Formula & Symmetry & Theory & Result \\
\hline
C7H2F4N2O & P21/c & r2SCAN+rVV10 & m$_{h}$* along a 2.4 m_e; effective hole mass parallel to b 30 m_e \\
L12 Pd$_{3}$Au & - & r2SCAN & imaginary dielectric function ε$_{2}$ (interband only) at 3 eV 9.3; imaginary dielectric function ε$_{2}$ (interband only) at 5 eV 4.7 \\
Mg$_{2}$Zr$_{3}$Ag$_{2}$ & Cmmm & r2SCAN & imaginary dielectric function ε$_{2}$ (interband only) at 3 eV 11; imaginary dielectric function ε$_{2}$ (interband only) at 5 eV 5.0 \\
LaGaGe2O7 & P21/c & r2SCAN & size of the Ga NMR quadrupolar coupling C$_{Q}$ 18.5 MHz; highest Ga NQR frequency 10.3 MHz \\
Sc$_{7}$AsS$_{5}$ & Cmcm & r2SCAN & ΔH$_{f}$ -1.88 eV atom⁻¹ \\
CuInGa & P4/nmm & r2SCAN & electronic DOS at the Fermi energy 0.31 per eV per atom \\
LaAuO2 & Immm & r2SCAN shifted to the HSE06 gap & refractive index extrapolated to infinite wavelength 2.31; high-frequency dielectric constant ε$_{∞}$ 5.34; refractive index at 589 nm 2.47; optical birefringence (λ → ∞) 0.245; birefringence Δn at 589 nm 0.392; E$_{onset}$ (direct absorption, α = 1/μm) 2.84 eV \\
La3AgSnS7 & P63 & r2SCAN & ratio of bulk modulus to shear modulus 2.06; speed of sound (longitudinal) 4.47 km s⁻¹; v$_{t}$ 2.43 km s⁻¹; average acoustic velocity 2.71 km s⁻¹; Debye temperature 280 K; minimum lattice thermal conductivity 0.62 W/(m K) \\
CsAl3(Se2O5)3(SeO3)2 & P-62c & r2SCAN & shear modulus G 26.0 GPa; Young's modulus of elasticity 64.0 GPa; Poisson's ratio 0.23; mass density 3.97 g/cm3; bulk modulus B 37.4 GPa; universal anisotropy index A^U 0.53 \\
Y$_{3}$AlO$_{6}$ & R$\bar{3}$ & r2SCAN & bulk elastic modulus 164 GPa \\
CaYNi$_{4}$ & F$\bar{4}$3m & r2SCAN & shear modulus G 43.9 GPa; Young's modulus of elasticity 117 GPa; Poisson's ratio 0.33; mass density 6.71 g/cm3; bulk modulus B 115 GPa; universal anisotropy index A^U 0.26 \\
C$_{11}$H$_{14}$N$_{4}$O$_{9}$Zn & P$\bar{1}$ & r2SCAN+rVV10 & electric field gradient V$_{zz}$ at Zn -4.98 ×10²¹ V/m²; asymmetry parameter η of the Zn EFG tensor 0.78; size of the Zn NMR quadrupolar coupling C$_{Q}$ 14.7 MHz; highest Zn NQR frequency 4.04 MHz \\
Ca$_{2}$Rh$_{3}$As & R$\bar{3}$m & r2SCAN & calculated electronic band gap 0.00 eV \\
Y$_{4}$Pd$_{12}$Al & Im$\bar{3}$m & r2SCAN & imaginary dielectric function ε$_{2}$ (interband only) at 0.5 eV 18; imaginary dielectric function ε$_{2}$ (interband only) at 0.75 eV 13; imaginary dielectric function ε$_{2}$ (interband only) at 1 eV 26; imaginary dielectric function ε$_{2}$ (interband only) at 1.25 eV 30; imaginary dielectric function ε$_{2}$ (interband only) at 1.5 eV 37; imaginary dielectric function ε$_{2}$ (interband only) at 2 eV 26 \\
ordered HgSe$_{0.5}$S$_{0.5}$ & I$\bar{4}$2d & r2SCAN+rVV10 & electric field gradient V$_{zz}$ at Se -1.35 ×10²¹ V/m²; asymmetry parameter η of the Se EFG tensor 0.00; electric field gradient V$_{zz}$ at S 0.59 ×10²¹ V/m²; asymmetry parameter η of the S EFG tensor 0.00; size of the S NMR quadrupolar coupling C$_{Q}$ 0.987 MHz; highest S NQR frequency 0.493 MHz \\
Mg3Pd2In2 & R-3m & r2SCAN & bare conduction-electron plasma energy E$_{p}$ 6.30 eV; smallest principal value of unscreened ħω_p 3.51 eV; ħω of the lowest plasmon 12.47 eV; −Re(ε)/Im(ε) at a wavelength of 633 nm 0.20; fraction of incident sunlight absorbed by an opaque specimen 32 %; luminous transmittance of a 10 nm thick film 23 % \\